triclinic SbOF3 (space group P-1), F self-interstitial / r2SCAN+rVV10 with HSE06 band edges / transition level above valence band (+1/0): 1.80 eV / transition level below conduction band (+1/0): 3.09 eV / transition level above valence band (0/-1): 2.02 eV / transition level below conduction band (0/-1): 2.88 eV
cubic ordered Mg0.75Zn0.25O (space group Pm-3m), Zn self-interstitial, growth conditions giving the lowest defect formation energy / r2SCAN with HSE06 band edges (remark: further charges may be stable) / formation energy with Fermi level at valence band top (charge +2): 1.65 eV / formation energy with Fermi level at valence band top (charge +1): 4.93 eV / formation energy with Fermi level at valence band top (charge 0): 8.65 eV
Sr3SbBO3 (space group P63/mmc), Si on B's site / DFT-HSE06 / transition level above valence band (+1/0): 1.07 eV / transition level below conduction band (+1/0): 1.86 eV / transition level above valence band (0/-1): 1.68 eV / transition level below conduction band (0/-1): 1.25 eV
Ta3MnRu4 (space group Pmmm), (011) surface, ending in half a plane of MnRu over TaRu / DFT-r2SCAN / mean surface energy: 2.73 J/m² / mean tensile surface stress averaged over directions: 2.7 N/m
breyite (CaSiO3), (011)-oriented surface, top layer O, then CaO2, from the bulk band edges / DFT-HSE06 / electron affinity: 1.37 eV
rhombohedral ZnLaSbS(10-11) (space group R-3m), top layer Zn, then Sb and S / r2SCAN+rVV10 / surface energy: 0.82 J/m2
monoclinic ordered Sc0.25Al0.75N (space group Cm), Sc-on-Al antisite, position 2a, x/a = 0.75, y/b = 0, z/c = 0.42 / DFT-HSE06 / transition level above valence band (0/-1): 4.99 eV / transition level below conduction band (0/-1): 0.04 eV
trigonal Os2FeO8 (space group P-3) / r2SCAN+rVV10 / calculated layer band gap: 0.00 eV / calculated layer gap of one spin: 2.17 eV
cubic Ga2Sc6O(111) (space group Fm-3m), top layer a half-occupied layer of O, then Sc3Ga / DFT-r2SCAN / work function: 3.77 eV
orthorhombic WSr3N4 (space group Pmn21), Sr-site vacancy, position 2a, x/a = 0, y/b = 0.14, z/c = 0 / r2SCAN with HSE06 band edges / zero phonon line (electron capture at charge -1): 2.01 eV / relaxation energy (electron capture at charge -1): 0.38 eV / mean phonon energy (electron capture at charge -1): 60 meV / lower bound on the Huang Rhys factor (electron capture at charge -1): 6.3 / classical barrier to nonradiative capture (electron capture at charge -1): 1.75 eV / emission peak if radiative (electron capture at charge -1): 1.63 eV
alpha-YSF (space group P4/nmm), O on F's site / r2SCAN with HSE06 band edges / unpaired electrons (charge +1): 0.00 / unpaired electrons (charge 0): 1 / unpaired electrons (charge -1): 0.00
Tm6ReO12 (space group R-3), (14-50) surface, ending in 2 O over Tm6ReO8, from the bulk band edges / DFT-r2SCAN (remark: 4f levels left out) / ionization energy: 3.97 eV
ZnGaAsS (space group R3m), (11-20) surface, ending in ZnGaAsS over ZnGaAsS / DFT-r2SCAN / calculated gap at face: 1.49 eV
tetragonal InLa2Ge2(100) (space group P4/mbm), top layer Ge, then La / DFT-r2SCAN / work function: 3.15 eV
tetragonal Ti6CN2 (space group P42/mnm), neutral N-site vacancy, N-rich regime / DFT-r2SCAN / formation energy: 4.89 eV
orthorhombic Ca5Sb2As2(001) (space group Cmce), top layer 2 Ca, then Sb / r2SCAN+rVV10 / tensile surface stress averaged over directions: 0.4 N/m